## monoclinic HfO2 (space group P21/c), Nb on Hf's site next to interstitial H, charge +1, spin 1/2, about C1 symmetry, nucleus: O with 1 H at 1.91 Å, 1 Nb at 2.05 Å and 2 Hf at 2.08 to 2.14 Å, 2.05 Å from the atom with the most spin
r2SCAN on HSE06 geometries results
remark: in a test radical the isotropic part was over 25% off the all-electron value
¹⁷O hyperfine coupling (A_xx + A_yy + A_zz)/3: -1.54 MHz
anisotropic ¹⁷O hyperfine coupling constant b (A∥ = a + 2b): -3.91 MHz

## monoclinic ZrO₂, (Si_Zr–C_O) defect complex, charge +3, spin 1/2, on the O site with 3 Zr at a mean 2.09 Å, about C1 symmetry, nucleus: O with 1 C at 1.33 Å and 2 Zr at 2.13 to 2.35 Å, 1.33 Å from the atom with the most spin
DD-PBE0 on HSE06 geometries results
¹⁷O hyperfine coupling (A_xx + A_yy + A_zz)/3: -16.2 MHz
anisotropic ¹⁷O hyperfine coupling constant b (A∥ = a + 2b): -21.3 MHz
¹⁷O nuclear quadrupole coupling e²Qq/h: -7.26 MHz
net spin within the atom's Voronoi cell: 0.126 electrons

## beta-Ga2O3 (space group C2/m), Fe on Ga's site next to Li on Ga's site, charge -1, spin 2, on the Ga site with 4 O at a mean 1.84 Å and the Ga site with 6 O at a mean 2.00 Å, about C1 symmetry, nucleus: O with 2 Ga at 1.84 to 1.85 Å and 1 Fe at 1.93 Å, 1.93 Å from the atom with the most spin
PBEsol on HSE06 geometries results
¹⁷O hyperfine coupling (A_xx + A_yy + A_zz)/3: -16.2 MHz
anisotropic ¹⁷O hyperfine coupling constant b (A∥ = a + 2b): 2.11 MHz
¹⁷O nuclear quadrupole coupling e²Qq/h: 6.07 MHz
net spin within the atom's Voronoi cell: 0.111 electrons

## alpha-Al₂O₃ (space group R-3c, No. 167), (Y_Al–Mg_Al) defect complex, charge +2, spin 3/2, about C1 symmetry, nucleus: O with 2 Al at 1.91 to 1.92 Å, 1 Mg at 2.00 Å, 1 Y at 2.12 Å and 1 O at 2.18 Å, 2.62 Å from the atom with the most spin
r2SCAN on HSE06 geometries results
remark: in a test radical the isotropic part was over 25% off the all-electron value
¹⁷O hyperfine coupling (A_xx + A_yy + A_zz)/3: -25.3 MHz
anisotropic ¹⁷O hyperfine coupling constant b (A∥ = a + 2b): -16.0 MHz

## wurtzite ZnO (space group P63mc), Cu on Zn's site next to Ga on Zn's site, charge +1, spin 1/2, about C1 symmetry, nucleus: O with 1 Cu at 1.92 Å and 3 Zn at 1.96 to 2.00 Å, 1.92 Å from the atom with the most spin
DFT-HSE06 results
¹⁷O hyperfine coupling (A_xx + A_yy + A_zz)/3: -12.6 MHz
anisotropic ¹⁷O hyperfine coupling constant b (A∥ = a + 2b): -9.28 MHz
¹⁷O nuclear quadrupole coupling e²Qq/h: -0.82 MHz
η_EFG: 0.32
net spin within the atom's Voronoi cell: 0.049 electrons
N_s↑ − N_s↓ in the atom's PAW sphere: 0.002 electrons

## hafnium zirconium oxide HfZrO₄ (space group Pc, No. 7), (V_Zr–W_Hf) defect complex, polar orthorhombic phase, Hf and Zr in alternate (001) planes, charge -1, spin 1/2, about C1 symmetry, nucleus: O with 2 Hf at 2.16 to 2.29 Å, 2 Zr at 2.18 to 2.27 Å and 1 O at 2.22 Å, 2.22 Å from the atom with the most spin
DFT-HSE06 results
remark: this charge is never the stable one
¹⁷O hyperfine coupling (A_xx + A_yy + A_zz)/3: -50.4 MHz
anisotropic ¹⁷O hyperfine coupling constant b (A∥ = a + 2b): -27.6 MHz
¹⁷O nuclear quadrupole coupling e²Qq/h: -2.27 MHz
η_EFG: 0.58
net spin within the atom's Voronoi cell: 0.162 electrons
N_s↑ − N_s↓ in the atom's PAW sphere: 0.007 electrons

## cubic Y2O3 (space group Ia-3), Zr on Y's site next to a vacancy of Y, charge -1, spin 1/2, on the Y site with 6 O at a mean 2.28 Å and the Y site with 6 O at a mean 2.28 Å, about C1 symmetry, nucleus: O with 3 Y at 2.28 to 2.40 Å, with the most spin
DD-PBE0 on HSE06 geometries results
remark: this charge is never the stable one
¹⁷O hyperfine coupling (A_xx + A_yy + A_zz)/3: -42.1 MHz
anisotropic ¹⁷O hyperfine coupling constant b (A∥ = a + 2b): -128 MHz
¹⁷O nuclear quadrupole coupling e²Qq/h: -16.2 MHz
net spin within the atom's Voronoi cell: 0.898 electrons

## tetragonal SrTiO₃, Ag_Ti defect, charge -1, spin 1, about C1 symmetry, nucleus: O with 1 Ti at 1.88 Å, 1 Ag at 2.08 Å and 4 Sr at 2.59 to 2.92 Å, 2.08 Å from the atom with the most spin, mean of 3 alike
PBEsol on HSE06 geometries results
remark: some of the distortion may be the host's own
¹⁷O hyperfine coupling (A_xx + A_yy + A_zz)/3: -32.2 MHz
anisotropic ¹⁷O hyperfine coupling constant b (A∥ = a + 2b): -13.6 MHz
¹⁷O nuclear quadrupole coupling e²Qq/h: -4.37 MHz
net spin within the atom's Voronoi cell: 0.169 electrons

## A-La₂O₃, Co_La defect, charge -1, spin 3/2, about C3v symmetry, nucleus: O with 5 La at 2.41 to 2.82 Å, 3.55 Å from the atom with the most spin, mean of 3 alike
r2SCAN on HSE06 geometries results
remark: in a test radical the isotropic part was over 25% off the all-electron value
¹⁷O hyperfine coupling (A_xx + A_yy + A_zz)/3: -0.33 MHz
anisotropic ¹⁷O hyperfine coupling constant b (A∥ = a + 2b): -0.37 MHz

## MgO (space group Fm-3m), Li on Mg's site next to Na on Mg's site, charge 0, spin 1, about C2v symmetry, nucleus: O with 4 Mg at 2.03 to 2.15 Å and 1 Na at 2.27 Å, with the most spin, mean of 2 alike
PBEsol on HSE06 geometries results
remark: HSE06, which gave the structure, may spread the hole too far
¹⁷O hyperfine coupling (A_xx + A_yy + A_zz)/3: -7.43 MHz
anisotropic ¹⁷O hyperfine coupling constant b (A∥ = a + 2b): -27.3 MHz
¹⁷O nuclear quadrupole coupling e²Qq/h: -6.77 MHz
net spin within the atom's Voronoi cell: 0.427 electrons

## indium gallium zinc oxide InGaZnO₄ (space group P2/m, No. 10), (Zn_Ga–Li_Zn) defect complex, Ga and Zn ordered in rows, charge +1, spin 3/2, about C1 symmetry, nucleus: O with 1 Ga at 1.91 Å, 1 Li at 1.97 Å and 1 Zn at 2.03 Å, with the most spin
r2SCAN on HSE06 geometries results
remark: in a test radical the isotropic part was over 25% off the all-electron value
¹⁷O hyperfine coupling (A_xx + A_yy + A_zz)/3: -30.5 MHz
anisotropic ¹⁷O hyperfine coupling constant b (A∥ = a + 2b): -37.0 MHz

## HfSiO4 (space group I41/amd), La on Hf's site next to Si on Hf's site, charge -2, spin 1/2, about C1 symmetry, nucleus: O with 1 Si at 1.59 Å and 1 Hf at 2.09 Å, 2.66 Å from the atom with the most spin
DD-PBE0 on HSE06 geometries results
¹⁷O hyperfine coupling (A_xx + A_yy + A_zz)/3: -81.0 MHz
anisotropic ¹⁷O hyperfine coupling constant b (A∥ = a + 2b): -6.19 MHz
¹⁷O nuclear quadrupole coupling e²Qq/h: -2.65 MHz
net spin within the atom's Voronoi cell: 0.061 electrons

## quartz-type GeO₂, (Si_Ge–Al_Ge) defect complex, charge 0, spin 1/2, about C1 symmetry, nucleus: O with 1 Ge at 1.82 Å and 1 Al at 1.87 Å, with the most spin
DD-PBE0 on HSE06 geometries results
remark: HSE06, which gave the structure, may spread the hole too far
¹⁷O hyperfine coupling (A_xx + A_yy + A_zz)/3: -56.4 MHz
anisotropic ¹⁷O hyperfine coupling constant b (A∥ = a + 2b): -132 MHz
¹⁷O nuclear quadrupole coupling e²Qq/h: -13.8 MHz
net spin within the atom's Voronoi cell: 0.886 electrons

## zincblende GaAs (space group F-43m, No. 216), (Se_As–O_As) defect complex, charge +1, spin 1/2, about Cs symmetry, nucleus: O with 3 Ga at 2.01 to 2.02 Å, part of the defect, 2.98 Å from the atom with the most spin
DD-PBE0 on HSE06 geometries results
remark: this charge is never the stable one
¹⁷O hyperfine coupling (A_xx + A_yy + A_zz)/3: -103 MHz
anisotropic ¹⁷O hyperfine coupling constant b (A∥ = a + 2b): -7.17 MHz
¹⁷O nuclear quadrupole coupling e²Qq/h: 6.59 MHz
net spin within the atom's Voronoi cell: 0.083 electrons

## zincblende BN, (V_N–O_N) defect complex, charge +1, spin 1/2, about Cs symmetry, nucleus: O with 3 B at 1.54 to 1.55 Å, part of the defect, 2.27 Å from the atom with the most spin
DFT-HSE06 results
remark: this charge is never the stable one
¹⁷O hyperfine coupling (A_xx + A_yy + A_zz)/3: -35.7 MHz
anisotropic ¹⁷O hyperfine coupling constant b (A∥ = a + 2b): -4.92 MHz
¹⁷O nuclear quadrupole coupling e²Qq/h: 6.72 MHz
η_EFG: 0.02
net spin within the atom's Voronoi cell: 0.034 electrons
N_s↑ − N_s↓ in the atom's PAW sphere: 0.004 electrons

## rutile TiO₂, Mn_Ti defect, charge +1, spin 2, about C1 symmetry, nucleus: O with 1 Mn at 1.89 Å and 2 Ti at 1.92 to 2.05 Å, 1.89 Å from the atom with the most spin, mean of 4 alike
DFT-HSE06 results
remark: a lower, rearranged state exists
¹⁷O hyperfine coupling (A_xx + A_yy + A_zz)/3: -1.05 MHz
anisotropic ¹⁷O hyperfine coupling constant b (A∥ = a + 2b): 3.09 MHz
¹⁷O nuclear quadrupole coupling e²Qq/h: -3.83 MHz
η_EFG: 0.61
net spin within the atom's Voronoi cell: 0.044 electrons
p-orbital spin population in the atom's PAW sphere: 0.029 electrons